Relaxed structures from a DFT study of the reaction N-AlMe(NH2)* + NH3 → N-Al(NH2)2* + CH4 (co-reactant's ligand exchange; following N-H* + AlMe3 → N-AlMe2* + CH4 and then N-AlMe2* + NH3 → N-AlMe(NH2)* + CH4; the grafted Al is bonded to one N and two NH2 of the surface) on β-Si3N4(0001) with 6.0 NH2 and 6.0 NH per nm²

They can include metastable forms, forms that only their symmetry keeps from distorting, and reference structures, such as a clean host or a free molecule. Many lattices were held, and may come from another functional. Learned potentials proposed many of the starting structures, and made any amorphous part.

A slab (1 Al, 1 C, 49 H, 70 N and 45 Si atoms), relaxed in r2SCAN+rVV10 with the first 60 atoms held:
166
Lattice="13.1581 0 0 -6.5791 11.3953 0 0 0 25" pbc="T T F"
H 10.907 0.976 6
H 6.859 1.361 6
H 1.971 1.461 6
H 4.328 4.775 6
H 0.28 5.159 6
H 8.55 5.26 6
H -2.251 8.573 6
H 6.859 8.958 6
H 1.971 9.058 6
H 4.546 1.866 6.36
H -0.657 2.727 6.36
H 9.268 3.005 6.359
H -2.033 5.664 6.36
H 5.922 6.525 6.36
H 2.69 6.803 6.359
H 4.546 9.463 6.36
H -0.657 10.323 6.36
H -3.89 10.602 6.359
N 8.772 0 7.197
Si 10.487 0.212 7.197
Si 7.731 1.378 7.197
Si 1.52 2.207 7.197
N -0.203 2.392 7.197
N 4.609 2.426 7.197
N 8.752 2.779 7.197
N 2.193 3.798 7.197
Si 3.908 4.011 7.197
Si 1.152 5.177 7.197
Si 8.099 6.006 7.197
N -1.97 6.225 7.197
N 6.376 6.19 7.197
N 2.173 6.577 7.197
N -4.386 7.597 7.197
Si -2.672 7.809 7.197
Si 7.731 8.975 7.197
Si 1.52 9.804 7.197
N -0.203 9.989 7.197
N 4.609 10.023 7.197
N -4.406 10.375 7.197
N 4.386 0 8.649
N 10.985 1.02 8.649
N 1.97 1.372 8.649
N 6.782 1.406 8.649
Si 5.059 1.591 8.649
Si -1.152 2.42 8.649
Si 9.251 3.586 8.649
N -2.193 3.798 8.649
N 4.406 4.818 8.649
N 0.203 5.205 8.649
N 8.549 5.171 8.649
Si -1.52 5.39 8.649
Si 5.427 6.218 8.649
Si 2.672 7.384 8.649
N 4.386 7.597 8.649
N -2.173 8.617 8.649
N 1.97 8.969 8.649
N 6.782 9.003 8.649
Si 5.059 9.188 8.649
Si -1.152 10.017 8.649
Si -3.908 11.183 8.649
N 8.774 0.003 10.122
Si 10.497 0.201 10.096
Si 7.743 1.394 10.098
Si 1.508 2.208 10.1
N -0.214 2.401 10.088
N 4.612 2.405 10.091
N 8.757 2.801 10.097
N 2.192 3.798 10.125
Si 3.913 3.997 10.107
Si 1.158 5.187 10.103
Si 8.086 6.01 10.102
N -1.96 6.215 10.096
N 6.361 6.192 10.096
N 2.181 6.588 10.093
N -4.388 7.603 10.138
Si -2.665 7.799 10.104
Si 7.73 8.989 10.103
Si 1.511 9.809 10.091
N -0.216 9.976 10.098
N 4.612 10.009 10.101
N -4.402 10.388 10.097
N 10.991 1.02 11.531
N 6.795 1.409 11.545
Si 5.075 1.558 11.537
Si -1.159 2.418 11.547
Si 2.679 7.397 11.543
N 1.974 8.977 11.54
N 1.959 1.373 11.551
Si 9.247 3.616 11.558
N -2.19 3.809 11.647
N 4.411 4.789 11.565
N 0.224 5.243 11.565
N 8.535 5.193 11.562
Si -1.5 5.395 11.563
Si 5.408 6.201 11.551
N 4.387 7.598 11.637
N -2.168 8.59 11.569
N 6.778 9.018 11.556
Si 5.048 9.209 11.593
Si -1.147 9.984 11.569
Si -3.913 11.194 11.559
N -2.187 11.365 11.649
N -0.136 2.44 12.917
N 4.562 2.394 12.913
N 8.739 2.756 12.942
N 6.416 6.229 12.927
N -2.03 6.252 12.949
Si 10.508 0.231 12.996
Si 7.723 1.386 13.007
Si 1.556 2.225 13.011
Si 3.933 3.968 13.038
Si 1.17 5.168 13.02
Si 8.098 6.008 13.03
N 2.198 6.541 12.951
Si -2.697 7.822 13.03
Si 7.706 8.961 12.997
Si 1.59 9.85 12.972
N -0.119 9.992 12.955
N 4.548 10.04 12.991
N -4.426 10.326 12.951
N 8.789 0.037 13.151
N 2.215 3.812 13.15
N 8.748 7.605 13.208
H 4.147 1.768 13.603
H 9.526 2.647 13.591
H -0.471 3.125 13.597
H -2.443 5.61 13.626
H 2.962 6.558 13.63
H -3.656 10.256 13.62
H -0.442 10.707 13.613
H 5.9 6.553 13.741
N 10.904 1.247 14.339
N 6.729 1.272 14.419
N 2.124 1.417 14.421
N 0.172 5.095 14.425
N 8.647 5.185 14.441
H 1.895 8.059 14.442
N -2.26 8.743 14.426
N 2.222 9.026 14.418
H 11.885 1.468 14.453
N 4.529 4.524 14.541
H -1.282 8.971 14.541
N 6.668 9.086 14.462
H 1.864 0.464 14.617
H 6.016 1.977 14.558
H 8.404 4.211 14.559
H 5.541 4.439 14.577
H -0.509 5.828 14.571
Al 4.422 9.156 14.642
H 4.32 5.487 14.815
H 6.711 10.063 14.755
H 10.518 0.921 15.214
H 2.244 1.981 15.25
N 4.394 7.368 15.184
H 7.107 8.558 15.215
H 1.868 9.502 15.246
H 7.245 1.103 15.273
H 0.649 4.84 15.28
H 8.623 5.701 15.309
H -2.673 8.424 15.293
H 5.207 7.129 15.749
H 3.61 7.21 15.814
C 4.429 10.255 16.318
H 5.243 10.985 16.419
H 3.502 10.812 16.516
H 4.535 9.563 17.166

A slab (1 Al, 1 C, 52 H, 71 N and 45 Si atoms), relaxed in r2SCAN+rVV10 with the first 60 atoms held:
170
Lattice="13.1581 0 0 -6.5791 11.3953 0 0 0 25" pbc="T T F"
H 10.907 0.976 6
H 6.859 1.361 6
H 1.971 1.461 6
H 4.328 4.775 6
H 0.28 5.159 6
H 8.55 5.26 6
H -2.251 8.573 6
H 6.859 8.958 6
H 1.971 9.058 6
H 4.546 1.866 6.36
H -0.657 2.727 6.36
H 9.268 3.005 6.359
H -2.033 5.664 6.36
H 5.922 6.525 6.36
H 2.69 6.803 6.359
H 4.546 9.463 6.36
H -0.657 10.323 6.36
H -3.89 10.602 6.359
N 8.772 0 7.197
Si 10.487 0.212 7.197
Si 7.731 1.378 7.197
Si 1.52 2.207 7.197
N -0.203 2.392 7.197
N 4.609 2.426 7.197
N 8.752 2.779 7.197
N 2.193 3.798 7.197
Si 3.908 4.011 7.197
Si 1.152 5.177 7.197
Si 8.099 6.006 7.197
N -1.97 6.225 7.197
N 6.376 6.19 7.197
N 2.173 6.577 7.197
N -4.386 7.597 7.197
Si -2.672 7.809 7.197
Si 7.731 8.975 7.197
Si 1.52 9.804 7.197
N -0.203 9.989 7.197
N 4.609 10.023 7.197
N -4.406 10.375 7.197
N 4.386 0 8.649
N 10.985 1.02 8.649
N 1.97 1.372 8.649
N 6.782 1.406 8.649
Si 5.059 1.591 8.649
Si -1.152 2.42 8.649
Si 9.251 3.586 8.649
N -2.193 3.798 8.649
N 4.406 4.818 8.649
N 0.203 5.205 8.649
N 8.549 5.171 8.649
Si -1.52 5.39 8.649
Si 5.427 6.218 8.649
Si 2.672 7.384 8.649
N 4.386 7.597 8.649
N -2.173 8.617 8.649
N 1.97 8.969 8.649
N 6.782 9.003 8.649
Si 5.059 9.188 8.649
Si -1.152 10.017 8.649
Si -3.908 11.183 8.649
N 8.774 0.003 10.123
Si 10.499 0.199 10.097
Si 7.743 1.394 10.098
Si 1.508 2.208 10.099
N -0.214 2.401 10.088
N 4.612 2.406 10.09
N 8.757 2.801 10.097
N 2.192 3.799 10.126
Si 3.914 3.998 10.107
Si 1.158 5.187 10.102
Si 8.085 6.011 10.103
N -1.96 6.215 10.096
N 6.361 6.19 10.096
N 2.182 6.587 10.092
N -4.39 7.604 10.139
Si -2.667 7.798 10.104
Si 7.727 8.991 10.107
Si 1.511 9.809 10.091
N -0.215 9.979 10.097
N 4.613 10.006 10.105
N -4.402 10.388 10.096
N 10.996 1.015 11.533
N 1.959 1.373 11.55
N 6.794 1.414 11.547
Si 5.074 1.56 11.535
Si -1.158 2.417 11.547
Si 2.68 7.397 11.541
N 1.97 8.975 11.54
Si 9.25 3.617 11.556
N -2.187 3.809 11.645
N 4.415 4.786 11.565
N 0.225 5.24 11.564
N 8.537 5.193 11.562
Si -1.498 5.395 11.562
Si 5.41 6.2 11.553
N 4.388 7.596 11.638
N -2.167 8.591 11.567
N 6.78 9.026 11.565
Si 5.049 9.207 11.604
Si -1.149 9.986 11.564
Si -3.911 11.194 11.555
N -2.187 11.367 11.643
N -0.136 2.443 12.918
N 4.558 2.388 12.916
N 8.751 2.756 12.942
N 6.419 6.228 12.929
N -2.025 6.253 12.947
N 2.207 6.531 12.945
N -0.121 9.999 12.948
N -4.413 10.327 12.946
Si 10.508 0.228 12.998
Si 7.729 1.39 13.002
Si 1.555 2.222 13.01
Si 3.935 3.967 13.039
Si 1.173 5.163 13.017
Si 8.103 6.013 13.029
Si -2.693 7.823 13.028
Si 7.711 8.968 13.011
Si 1.587 9.851 12.973
N 4.532 10.03 13.005
N 8.788 0.04 13.148
N 2.217 3.808 13.153
N 8.754 7.608 13.209
H 4.122 1.763 13.595
H 9.545 2.637 13.582
H -0.468 3.131 13.596
H -2.439 5.613 13.627
H 2.973 6.542 13.622
H -3.65 10.274 13.622
H -0.461 10.685 13.622
H 5.919 6.604 13.73
N 10.903 1.247 14.34
H 1.913 8.028 14.342
N 6.747 1.333 14.441
N 2.122 1.407 14.419
H 11.883 1.477 14.448
N 0.175 5.098 14.425
N 8.654 5.186 14.439
N -2.237 8.732 14.432
N 2.191 9.01 14.412
H 6.009 2.03 14.474
H 8.416 4.209 14.542
N 4.536 4.529 14.538
N 6.689 9.077 14.463
H 1.832 0.461 14.612
H 5.55 4.464 14.559
H -0.497 5.841 14.562
H -1.247 8.901 14.557
Al 4.271 9.155 14.656
H 6.608 10.059 14.722
H 4.317 5.492 14.81
H 10.531 0.909 15.217
N 4.345 7.367 15.187
H 7.152 8.615 15.243
H 1.69 9.4 15.227
H 7.334 1.427 15.265
H 2.209 1.973 15.251
H 0.668 4.872 15.279
H 8.583 5.694 15.31
H -2.664 8.395 15.286
H 5.183 7.167 15.728
H 3.583 7.188 15.84
H -0.115 10.953 15.891
C 4.392 10.256 16.323
H 5.231 10.958 16.402
N 0.267 10.223 16.494
H 3.482 10.837 16.535
H -0.52 9.731 16.905
H 4.493 9.561 17.168
H 0.743 10.694 17.258

A slab (1 Al, 1 C, 52 H, 71 N and 45 Si atoms), relaxed in r2SCAN+rVV10 with the first 60 atoms held:
170
Lattice="13.1581 0 0 -6.5791 11.3953 0 0 0 25" pbc="T T F"
H 10.907 0.976 6
H 6.859 1.361 6
H 1.971 1.461 6
H 4.328 4.775 6
H 0.28 5.159 6
H 8.55 5.26 6
H -2.251 8.573 6
H 6.859 8.958 6
H 1.971 9.058 6
H 4.546 1.866 6.36
H -0.657 2.727 6.36
H 9.268 3.005 6.359
H -2.033 5.664 6.36
H 5.922 6.525 6.36
H 2.69 6.803 6.359
H 4.546 9.463 6.36
H -0.657 10.323 6.36
H -3.89 10.602 6.359
N 8.772 0 7.197
Si 10.487 0.212 7.197
Si 7.731 1.378 7.197
Si 1.52 2.207 7.197
N -0.203 2.392 7.197
N 4.609 2.426 7.197
N 8.752 2.779 7.197
N 2.193 3.798 7.197
Si 3.908 4.011 7.197
Si 1.152 5.177 7.197
Si 8.099 6.006 7.197
N -1.97 6.225 7.197
N 6.376 6.19 7.197
N 2.173 6.577 7.197
N -4.386 7.597 7.197
Si -2.672 7.809 7.197
Si 7.731 8.975 7.197
Si 1.52 9.804 7.197
N -0.203 9.989 7.197
N 4.609 10.023 7.197
N -4.406 10.375 7.197
N 4.386 0 8.649
N 10.985 1.02 8.649
N 1.97 1.372 8.649
N 6.782 1.406 8.649
Si 5.059 1.591 8.649
Si -1.152 2.42 8.649
Si 9.251 3.586 8.649
N -2.193 3.798 8.649
N 4.406 4.818 8.649
N 0.203 5.205 8.649
N 8.549 5.171 8.649
Si -1.52 5.39 8.649
Si 5.427 6.218 8.649
Si 2.672 7.384 8.649
N 4.386 7.597 8.649
N -2.173 8.617 8.649
N 1.97 8.969 8.649
N 6.782 9.003 8.649
Si 5.059 9.188 8.649
Si -1.152 10.017 8.649
Si -3.908 11.183 8.649
N 8.773 0 10.133
Si 10.494 0.195 10.092
Si 7.74 1.391 10.103
Si 1.504 2.209 10.101
N -0.222 2.395 10.098
N 4.622 2.414 10.095
N 8.76 2.797 10.1
N 2.192 3.798 10.131
Si 3.914 3.996 10.101
Si 1.158 5.189 10.101
Si 8.087 6.009 10.102
N -1.962 6.215 10.093
N 6.363 6.178 10.093
N 2.172 6.591 10.093
N -4.387 7.599 10.133
Si -2.667 7.802 10.102
Si 7.732 8.989 10.112
Si 1.507 9.802 10.105
N -0.217 9.99 10.09
N 4.613 10.004 10.096
N -4.401 10.391 10.091
N 10.975 1.022 11.547
Si 5.413 6.192 11.548
Si -1.162 10.014 11.548
Si -3.903 11.204 11.544
N 4.392 0.011 11.629
N 1.941 1.376 11.556
N 6.806 1.428 11.564
Si 5.084 1.593 11.557
Si -1.169 2.419 11.555
Si 9.248 3.612 11.557
N 4.413 4.785 11.56
N 0.214 5.212 11.556
N 8.532 5.184 11.564
Si -1.504 5.398 11.556
Si 2.666 7.399 11.554
N 4.383 7.567 11.607
N -2.166 8.606 11.553
N 1.951 8.973 11.559
N 6.794 9.014 11.569
Si 5.064 9.156 11.562
N -2.192 3.811 11.654
Si 10.473 0.135 12.94
N 4.562 2.445 12.945
N 8.767 2.721 12.938
N 6.415 6.223 12.938
N -2.024 6.264 12.936
N 2.167 6.523 12.932
N -0.153 10.042 12.917
N 4.53 9.98 12.918
N -4.37 10.324 12.917
Si 7.733 1.359 13.029
Si 1.53 2.201 13.021
N -0.18 2.416 12.963
Si 3.892 4.017 13.023
Si 1.147 5.163 13.015
Si 8.112 6.03 13.02
Si -2.689 7.842 13.019
Si 7.717 8.999 13.048
Si 1.536 9.793 13.034
N 2.184 3.791 13.185
N -4.393 7.615 13.197
N 2.206 11.393 13.186
H 4.144 1.807 13.623
H -0.471 3.164 13.6
H -2.438 5.628 13.618
H 6.053 6.89 13.619
H -3.618 10.288 13.605
H -0.499 10.69 13.624
H 9.406 2.859 13.713
H 2.889 6.539 13.65
H 12.08 1.184 14.301
N 2.086 1.355 14.419
N 4.335 4.917 14.433
N 0.135 5.09 14.42
N 8.653 5.184 14.437
N -2.23 8.74 14.421
H 1.79 0.393 14.524
N 11.285 0.561 14.493
N 6.762 1.309 14.453
H -0.533 5.841 14.537
N 1.963 8.947 14.463
N 6.749 9.124 14.457
H 6.081 2.048 14.566
H 8.227 4.286 14.626
H 5.319 5.114 14.558
H 1.538 8.048 14.635
H -1.25 8.945 14.56
Al 5.14 9.943 14.639
H 10.689 0.952 15.226
H 7.326 1.186 15.288
H 1.995 1.867 15.287
H 3.918 4.573 15.289
H 0.639 4.907 15.278
H 8.638 5.761 15.269
H -2.684 8.462 15.28
H 7.184 8.689 15.263
H 2.059 9.505 15.3
H 3.83 8.64 16.217
N 4.32 9.529 16.241
H -6.114 11.362 16.679
H -0.159 1.624 16.823
H 3.181 11.171 16.811
N 9.307 0.695 16.935
H 4.955 9.475 17.033
H 8.362 0.508 17.257
C 0.071 0.711 17.373
H 9.775 1.148 17.715
H 12.319 0.33 17.836
H 0.814 0.92 18.143

A slab (1 Al, 1 C, 52 H, 71 N and 45 Si atoms), relaxed in r2SCAN+rVV10 with the first 60 atoms held:
170
Lattice="13.1581 0 0 -6.5791 11.3953 0 0 0 25" pbc="T T F"
H 10.907 0.976 6
H 6.859 1.361 6
H 1.971 1.461 6
H 4.328 4.775 6
H 0.28 5.159 6
H 8.55 5.26 6
H -2.251 8.573 6
H 6.859 8.958 6
H 1.971 9.058 6
H 4.546 1.866 6.36
H -0.657 2.727 6.36
H 9.268 3.005 6.359
H -2.033 5.664 6.36
H 5.922 6.525 6.36
H 2.69 6.803 6.359
H 4.546 9.463 6.36
H -0.657 10.323 6.36
H -3.89 10.602 6.359
N 8.772 0 7.197
Si 10.487 0.212 7.197
Si 7.731 1.378 7.197
Si 1.52 2.207 7.197
N -0.203 2.392 7.197
N 4.609 2.426 7.197
N 8.752 2.779 7.197
N 2.193 3.798 7.197
Si 3.908 4.011 7.197
Si 1.152 5.177 7.197
Si 8.099 6.006 7.197
N -1.97 6.225 7.197
N 6.376 6.19 7.197
N 2.173 6.577 7.197
N -4.386 7.597 7.197
Si -2.672 7.809 7.197
Si 7.731 8.975 7.197
Si 1.52 9.804 7.197
N -0.203 9.989 7.197
N 4.609 10.023 7.197
N -4.406 10.375 7.197
N 4.386 0 8.649
N 10.985 1.02 8.649
N 1.97 1.372 8.649
N 6.782 1.406 8.649
Si 5.059 1.591 8.649
Si -1.152 2.42 8.649
Si 9.251 3.586 8.649
N -2.193 3.798 8.649
N 4.406 4.818 8.649
N 0.203 5.205 8.649
N 8.549 5.171 8.649
Si -1.52 5.39 8.649
Si 5.427 6.218 8.649
Si 2.672 7.384 8.649
N 4.386 7.597 8.649
N -2.173 8.617 8.649
N 1.97 8.969 8.649
N 6.782 9.003 8.649
Si 5.059 9.188 8.649
Si -1.152 10.017 8.649
Si -3.908 11.183 8.649
N 8.774 0 10.133
Si 10.494 0.194 10.09
Si 7.739 1.39 10.103
Si 1.506 2.208 10.101
N -0.221 2.395 10.096
N 4.622 2.413 10.096
N 8.758 2.795 10.099
N 2.193 3.798 10.131
Si 3.916 3.996 10.102
Si 1.16 5.19 10.1
Si 8.085 6.009 10.101
N -1.964 6.214 10.092
N 6.362 6.18 10.093
N 2.173 6.594 10.094
N 8.769 7.599 10.133
Si -2.669 7.801 10.101
Si 7.731 8.989 10.112
Si 1.508 9.801 10.108
N -0.215 9.99 10.088
N 4.615 10.004 10.1
N -4.402 10.39 10.091
N 10.973 1.024 11.543
Si -1.17 2.422 11.55
Si -1.163 10.009 11.544
Si -3.902 11.201 11.544
N 4.393 0.008 11.629
N 1.94 1.373 11.557
N 6.807 1.426 11.564
Si 5.085 1.59 11.56
Si 9.244 3.611 11.554
N -2.197 3.809 11.649
N 4.415 4.785 11.561
N 0.214 5.212 11.554
N 8.53 5.184 11.562
Si -1.504 5.395 11.552
Si 5.412 6.194 11.55
Si 2.664 7.404 11.556
N 4.383 7.57 11.613
N -2.166 8.602 11.551
N 1.955 8.98 11.566
N 6.795 9.016 11.574
Si 5.064 9.16 11.57
Si 10.465 0.143 12.932
N 4.559 2.443 12.946
N 8.756 2.723 12.936
N 6.418 6.227 12.938
N -2.02 6.257 12.932
N 2.175 6.517 12.933
N -0.158 10.029 12.913
N 4.535 9.988 12.933
N -4.361 10.316 12.918
Si 7.728 1.358 13.033
Si 1.528 2.201 13.021
N -0.182 2.425 12.955
Si 3.889 4.015 13.022
Si 1.146 5.161 13.014
Si 8.114 6.028 13.019
Si -2.678 7.834 13.018
Si 7.727 8.988 13.046
Si 1.525 9.792 13.056
N 8.784 0 13.195
N 2.182 3.79 13.179
N -4.383 7.609 13.195
H 4.137 1.809 13.626
H -0.47 3.176 13.59
H -2.417 5.622 13.623
H 2.916 6.495 13.634
H 6.062 6.897 13.62
H -3.605 10.279 13.603
H -0.528 10.647 13.633
H 9.372 2.901 13.72
H 12.135 1.193 14.209
N 6.755 1.305 14.445
N 2.059 1.35 14.423
N 4.329 4.921 14.429
N 0.134 5.086 14.416
N 8.644 5.177 14.44
N -2.212 8.717 14.424
H 1.775 0.379 14.477
N 11.328 0.597 14.455
H 1.496 8.009 14.522
N 1.771 8.985 14.546
N 6.764 9.105 14.459
H 6.06 2.013 14.625
H 8.174 4.302 14.638
H 5.313 5.118 14.554
H -0.519 5.846 14.554
H -1.23 8.899 14.583
Al 5.22 10.026 14.634
H 2.679 9.057 14.994
H 10.832 1.05 15.216
H 7.143 0.887 15.278
H 1.831 1.817 15.293
H 3.91 4.58 15.285
H 0.623 4.86 15.273
H 8.64 5.765 15.265
H -2.678 8.439 15.278
H 7.255 8.772 15.281
H 4.509 0.101 15.789
N 4.468 9.657 16.24
H -3.436 10.626 16.491
H 3.667 10.127 16.639
H 4.55 8.748 16.676
C -2.544 11.209 16.726
H 6.031 11.114 17.167
N 0.116 0.48 17.321
H 3.754 0.707 17.285
H -1.857 10.604 17.319
H 1.038 0.056 17.353
H -0.063 0.837 18.255

A slab (1 Al, 1 C, 52 H, 71 N and 45 Si atoms), relaxed in r2SCAN+rVV10 with the first 60 atoms held:
170
Lattice="13.1581 0 0 -6.5791 11.3953 0 0 0 25" pbc="T T F"
H 10.907 0.976 6
H 6.859 1.361 6
H 1.971 1.461 6
H 4.328 4.775 6
H 0.28 5.159 6
H 8.55 5.26 6
H -2.251 8.573 6
H 6.859 8.958 6
H 1.971 9.058 6
H 4.546 1.866 6.36
H -0.657 2.727 6.36
H 9.268 3.005 6.359
H -2.033 5.664 6.36
H 5.922 6.525 6.36
H 2.69 6.803 6.359
H 4.546 9.463 6.36
H -0.657 10.323 6.36
H -3.89 10.602 6.359
N 8.772 0 7.197
Si 10.487 0.212 7.197
Si 7.731 1.378 7.197
Si 1.52 2.207 7.197
N -0.203 2.392 7.197
N 4.609 2.426 7.197
N 8.752 2.779 7.197
N 2.193 3.798 7.197
Si 3.908 4.011 7.197
Si 1.152 5.177 7.197
Si 8.099 6.006 7.197
N -1.97 6.225 7.197
N 6.376 6.19 7.197
N 2.173 6.577 7.197
N -4.386 7.597 7.197
Si -2.672 7.809 7.197
Si 7.731 8.975 7.197
Si 1.52 9.804 7.197
N -0.203 9.989 7.197
N 4.609 10.023 7.197
N -4.406 10.375 7.197
N 4.386 0 8.649
N 10.985 1.02 8.649
N 1.97 1.372 8.649
N 6.782 1.406 8.649
Si 5.059 1.591 8.649
Si -1.152 2.42 8.649
Si 9.251 3.586 8.649
N -2.193 3.798 8.649
N 4.406 4.818 8.649
N 0.203 5.205 8.649
N 8.549 5.171 8.649
Si -1.52 5.39 8.649
Si 5.427 6.218 8.649
Si 2.672 7.384 8.649
N 4.386 7.597 8.649
N -2.173 8.617 8.649
N 1.97 8.969 8.649
N 6.782 9.003 8.649
Si 5.059 9.188 8.649
Si -1.152 10.017 8.649
Si -3.908 11.183 8.649
Si 10.495 0.197 10.094
Si 7.742 1.382 10.093
Si 1.505 2.204 10.101
N -0.22 2.392 10.097
N 4.615 2.415 10.095
N 8.757 2.789 10.09
N 2.194 3.794 10.134
Si 3.914 4.003 10.102
Si 1.165 5.19 10.099
Si 8.084 6.007 10.098
N -1.959 6.211 10.095
N 6.36 6.187 10.095
N 2.187 6.591 10.098
N 8.772 7.593 10.122
Si -2.669 7.795 10.096
Si 7.733 8.981 10.106
Si 1.51 9.803 10.105
N -0.217 9.991 10.089
N 4.628 10.011 10.119
N -4.402 10.386 10.093
N 2.195 11.392 10.115
N 10.945 1.044 11.535
N 6.795 1.404 11.543
Si 5.079 1.585 11.546
Si 9.248 3.597 11.543
N 8.542 5.17 11.545
N -2.169 8.598 11.545
Si -1.169 10.007 11.54
N 4.377 0.003 11.648
N 1.937 1.363 11.56
Si -1.17 2.41 11.553
N 4.407 4.811 11.555
N 0.221 5.208 11.553
Si -1.496 5.385 11.552
Si 5.418 6.219 11.559
Si 2.68 7.412 11.56
N 1.96 8.98 11.559
N 6.811 8.994 11.563
Si 5.092 9.211 11.623
Si -3.92 11.184 11.559
N -2.192 3.803 11.657
N 4.395 7.611 11.661
N 4.592 2.474 12.925
N 8.725 2.721 12.921
N -1.982 6.247 12.943
N 6.43 6.199 12.941
N 2.177 6.524 12.932
N -0.177 10.007 12.914
Si 10.456 0.191 12.963
Si 7.725 1.335 13
Si 1.533 2.216 13.011
N -0.173 2.413 12.957
Si 3.899 4.036 13.015
Si 1.152 5.168 13.013
Si 8.126 5.996 13.005
Si -2.66 7.813 13.007
Si 7.723 8.919 13.039
Si 1.51 9.781 13.044
N 4.698 10.119 13.01
N -4.386 10.295 12.954
N 2.186 11.369 13.131
N 2.193 3.797 13.178
N -4.353 7.57 13.161
H -0.459 3.17 13.586
H -2.406 5.613 13.621
H 2.908 6.52 13.642
H 6.124 6.925 13.597
H -3.574 10.149 13.562
H -0.543 10.621 13.636
H 4.354 1.838 13.677
H 9.394 2.832 13.675
H 2.273 0.403 14.315
N 6.766 1.28 14.436
H 11.731 1.537 14.432
N 4.334 4.917 14.434
N 0.151 5.079 14.424
N 8.676 5.152 14.425
N -2.23 8.722 14.419
N 6.711 8.82 14.405
N 10.956 0.882 14.495
N 1.999 1.371 14.454
H 1.518 8.02 14.537
N 1.78 8.998 14.534
H 8.225 4.265 14.612
H 5.305 5.167 14.562
H -0.506 5.835 14.563
H -1.246 8.894 14.586
H 6.225 2.087 14.709
Al 5.365 10.022 14.759
H 2.696 9.105 14.973
H 10.219 1.245 15.087
H 2.638 1.855 15.069
H 7.189 0.814 15.228
H 7.202 8.378 15.176
H 3.882 4.641 15.294
H 0.66 4.872 15.274
H 8.652 5.736 15.253
H -2.692 8.403 15.262
H 0.582 0.536 15.381
H 4.681 0.176 15.724
N 6.541 11.254 15.866
N 4.347 9.435 16.153
H 4.275 8.457 16.393
H -6.014 10.642 16.41
H 12.54 0.368 16.526
C 4.245 0.229 16.721
H 3.65 9.947 16.673
H -3.294 11.108 16.723
H 4.096 1.271 17.01
H -1.662 11.146 17.433
